Computed values

compound & space group & case & method & density of states within about 0.2 eV of the Fermi level [states/eV per atom] \\
\hline
Ti4WGe3 & I4/mcm & (101) surface, 4.5 Å film & r²SCAN+SOC & 0.882 \\